Calculated properties

crystal  space group  system  functional  remark  result
P42/nmc-phase HfO₂ whose cation sites are 3.12% Ba and whose O sites are 1.56% vacant, the vacancies compensating the dopant  -  coherent with the (001) plane of the polar phase at +2% biaxial strain, in its own most stable orientation, one SQS supercell (Hf₃₁BaO₆₃)  HSE06 on r²SCAN+rVV10 geometries  not checked against measurements; the tetragonal cell is distorted, and is tetragonal only on average  highest occupied level relative to that of the polar Pca2_1 film, aligned at the anions -0.04 eV; conduction band edge relative to that of the polar Pca21 film, with levels aligned at the anions 0.33 eV
Ni₂Si  Pnma  slip by [010] on (001), cut between planes with d = 0.61 Å, axes chosen so that c > a > b  LDA on r²SCAN geometries  not checked against measurements  unstable stacking-fault energy, also relaxed sideways 1810 mJ/m²
B3 AlP  -  Mo_Al, defect charge +1, spin moment 2 μB, concentration 1·10²⁰ cm⁻³, neglecting scattering by free electrons and holes  r²SCAN + T-matrix and Boltzmann transport  this method missed its lab check on dopants that give free carriers; the defect's scattering is probably a little low; leaves out scattering by the defect's spin or reorientation  mean phonon-defect scattering rate τ⁻¹ at a frequency of 1 THz 0.30 ns⁻¹; mean phonon-defect scattering rate τ⁻¹ at a frequency of 1.5 THz 2.0 ns⁻¹; mean phonon-defect scattering rate τ⁻¹ at a frequency of 2 THz 11 ns⁻¹; mean phonon-defect scattering rate τ⁻¹ at a frequency of 3 THz 220 ns⁻¹; mean phonon-defect scattering rate τ⁻¹ at a frequency of 4 THz 90 ns⁻¹; mean phonon-defect scattering rate τ⁻¹ at a frequency of 6 THz 72 ns⁻¹
S at the Cu(111)/3C-SiC(111) coincidence interface with Si-terminated SiC  -  A = 0.72 nm² per solute, coincidence lattice of 13:9 surface meshes, azimuthal rotation 13.9°, SiC strained by -1.4% and -1.4%  r2SCAN  not checked against measurements; an idealized interface, with no sites tried inside the SiC; the conductor would break within itself first  ΔE_seg^s, bulk Cu substitutional site → Cu fracture surface (negative if segregation is favored) -2.22 eV
pre-reaction complex of the gas-phase ligand exchange NbF₅ + SiH₃N(CH₃)₂ → Nb(N(CH₃)₂)F₄ + SiH₃F  -  singlet state  r²SCAN-D4//ωB97X-D3(BJ)  not checked against measurements  relative enthalpy at 298 K (vs. separated reactants) -101.9 kJ/mol
o-HfO₂  Pca2₁  C_Hf  r2SCAN  this charge state isn't settled  d_min(C–O), q = -4 1.31 Å; C dopant offset from the lattice site at q = -4 2.09 Å
amorphous indium gallium zinc oxide with an atomic ratio of In:Ga:Zn = 2:1:1  -  Zn atom (neighbours O at 1.91, 1.91 and 1.98 Å; H at 1.74 Å; nearest metal Zn at 3.03 Å; 1.74 Å from the defect) at an O vacancy holding one H (charge +1; as H on metal; the missing O was bonded to 3 In and 1 Zn; nearest metals Zn at 1.9 Å, In at 2.1 Å, In at 2.5 Å, In at 2.6 Å and Zn at 3.5 Å)  LAK on r²SCAN geometries  such values missed their lab check; a learned potential made the glass  QCC C_Q for Zn-67 -18.1 MHz; quadrupolar asymmetry parameter ηQ 0.87
Si(110), with one H on each top Si atom  -  etch step (*Si)(*SiH)2SiH + H2O(g) → (*SiH)2SiH(OH) + *SiH (H2O breaking the Si-Si back bond), 1.25 nm² cell  r²SCAN+rVV10  -  ZPE(TS) − ZPE(adsorbed reactant) 0.03 eV; zero-point energy correction to the TS energy with respect to the isolated reactants 0.05 eV; ZPE correction to the reactant adsorption energy 0.02 eV; zero-point energy correction to the reaction energy relative to the separated reactants 0.00 eV
the gas-phase reaction Al(CH3)BrCl → Al(CH3)Cl + Br  -  -  a collision-limit estimate on ωB97M-V//PBE0-D3(BJ) with Lindemann falloff  not checked against measurements  log10(k_max / s⁻¹) at 300 °C in 100 Pa N₂, with k_max an upper bound on the rate constant -22.3
tetragonal (P42/nmc) Hf0.75Zr0.25O2 with Sr on 3.12% of the cation sites and compensating vacancies on 1.56% of the O sites  -  stress-free, one quasi-random Hf23Zr8SrO63 cell  r²SCAN+rVV10  the tetragonal cell is distorted, and is tetragonal only on average  Q_Bader(Sr), mean 1.60 e; Q_Bader(Hf), mean 2.73 e; Q_Bader(Zr), mean 2.69 e; Q_Bader(O), mean -1.36 e
hexagonal BN  -  V_B, at the measured lattice, charge -3, atom: B with 4 N at 1.50 to 1.66 Å, 2.9 Å from the defect  r2SCAN  -  B Bader charge q (ground state) 2.24 e; change in B Bader charge relative to the perfect crystal 0.02 e
H_O in a-GaZnO (Ga:Zn = 1:2)  -  averaged over sites  HSE06 + transition-state theory with r²SCAN prefactors  a learned potential made the glass; not checked against measurements  log10 hopping rate [s⁻¹], metal-bound H to OH, lowest-Ea hop, charge state +1, 100 °C -3.3; log10 hopping rate [s⁻¹], metal-bound H to OH, lowest-Ea hop, charge state +1, 250 °C 1.3; log10 hopping rate [s⁻¹], metal-bound H to OH, lowest-Ea hop, charge state +1, 400 °C 4.0
aqueous cleavage of the Si-Si bond of SiH3-SiH3 (a cluster model of silicon) by water (helped by NH3)  -  with 3 extra explicit water molecules and 1 M etchant, via an associative route  r²SCAN-D4/SMD//B3LYP-D4  this method missed its lab check; the change with temperature is unreliable  log10 of the Eyring rate constant per bond (s⁻¹) at 80 °C and 1 M etchant -0.8
gaseous IrCp(N2)⁺  -  doublet, cation of: (cyclopentadienyl)(dinitrogen)iridium  ωB97X-D3(BJ)  -  net atomic charge of iridium in the Hirshfeld scheme 0.36 e; charge on the Cp moiety from Hirshfeld population analysis 0.48 e; Hirshfeld charge on the dinitrogen ligand 0.16 e; Hirshfeld ρs(Ir) 0.64; Hirshfeld spin population of the cyclopentadienyl (Cp) group 0.27; Hirshfeld spin population on the dinitrogen ligand 0.09
amorphous In-Ga-Zn oxide (In:Ga:Zn = 1:2:1)  -  O atom (bonded to 1 In and 2 Ga; 3.06 Å from the defect) at an O vacancy holding one H (charge +1; as H on metal; the missing O was bonded to 1 In, 2 Ga and 1 Zn; nearest metals Zn at 1.9 Å, In at 2.0 Å, Ga at 2.4 Å, Ga at 2.9 Å and Ga at 3.2 Å)  r2SCAN  not checked against measurements; a learned potential made the glass; includes a lasting rearrangement of the glass; without the cell's charged background, about 0.2 eV higher per unit of positive charge; with the core hole its sign may differ  initial-state O 1s binding energy relative to the average for oxygen in the defect-free film 0.05 eV; initial-state ΔBE(O 1s) vs. the same atom without the defect 0.18 eV
reaction Ti(CH3CH(CH2)CH3)(CH3)Cl2* + H* → Ti(CH3)Cl2* + CH3CH(CH3)CH3* on Al-terminated γ-TiAl(110)  -  -  harmonic transition-state theory on rev-vdW-DF2  this method missed its lab check on barriers; a much lower path may exist  log10 of the forward rate coefficient in s⁻¹ per surface site at 200 °C, for unit coverages of the reactants -0.7; log10 of the forward rate coefficient in s⁻¹ per surface site at 300 °C, for unit coverages of the reactants 1.9; log10 of the forward rate coefficient in s⁻¹ per surface site at 400 °C, for unit coverages of the reactants 3.7; log₁₀(k_−1/s⁻¹), reverse step, per site with θ = 1 for each reacting adsorbate, T = 300 °C 0.9
gas-phase ion-pair formation e⁻ + AsMe2(NCO) → AsMe(NCO)⁺ + CH3⁻ + e⁻  -  -  r²SCAN-D4//ωB97X-D3(BJ)  not checked against measurements  thermodynamic threshold (T = 0 K) 10.62 eV
glassy Ga₂O₃  -  Ga atom (bonded to 5 O; 3.21 Å from the defect) at interstitial H (charge -1; as a hydroxyl; nearest metals Ga at 2.3 Å, Ga at 2.5 Å, Ga at 2.6 Å, Ga at 2.9 Å and Ga at 3.2 Å)  r2SCAN  such values missed their lab check; a learned potential made the glass; metals trap two of the electrons, and in HSE06 such forms are almost never as stable as charge +1; includes a lasting rearrangement of the glass  C_Q (e²qQ/h) of ⁷¹Ga 21.2 MHz; quadrupolar asymmetry parameter ηQ 0.64
4H-SiC  -  Asᵢ migration, path: the lowest for long-range travel within one plane, charge +3  r2SCAN  not checked against measurements  Em 2.16 eV; migration volume ΔVm = ∂Em/∂P -10.5 Å^3; biaxial strain sensitivity of the activation energy for migration, (001) plane, tension positive 268 meV/%; lower limit over orientations of the slope of hopping barrier versus tensile strain, uniaxial loading along [100] 51 meV/%; upper limit over orientations of the slope of hopping barrier versus tensile strain, uniaxial loading along [100] 184 meV/%
P at the (202̄1)[12̄10] symmetric tilt grain boundary of hcp Ru  -  1 solute atom per 0.72 nm²  r2SCAN  this method missed its lab check  E_seg at the most favorable segregation site, relative to a substitutional site in bulk Ru (negative if bound) -1.37 eV
gaseous O2CH  -  name: the neutral radical of the formato ligand  binary-encounter-Bethe (BEB) theory on Hartree-Fock orbitals with an ωB97M-V threshold  not checked against measurements; its ionization threshold is unsure  total cross section for ionization by electron impact at 100 eV 4.33 Å²; total cross section for ionization by electron impact at 200 eV 3.81 Å²; total cross section for ionization by electron impact at 500 eV 2.42 Å²; total cross section for ionization by electron impact at 1000 eV 1.52 Å²
bare monoclinic WO3(001)  -  ordered monolayer of the thiol C12H23F3S (R-SH → RS* + H*, R = 12,12,12-trifluorododecyl, H* on a surface anion)  BEEF-vdW on rev-vdW-DF2 geometries  not checked against measurements; a small difference, which magnifies errors; at one density or more, protons moved, so the layer isn't quite the equation's product  incremental reaction energy per added molecule (1.84 → 3.69 nm⁻², negative if exothermic) -1.4 eV
gas-phase dissociation GaMe2(SiCl3)⁺ → GaMe(SiCl3) + CH3⁺  -  -  ωB97M-V//ωB97X-D3(BJ)  not checked against measurements  ΔE_diss(0 K) 4.40 eV
gas-phase dissociative ionization e⁻ + InMe(NMe3) → InMe + NMe3⁺ + 2 e⁻  -  -  r²SCAN-D4//ωB97X-D3(BJ)  not checked against measurements  thermodynamic threshold (T = 0 K) 7.97 eV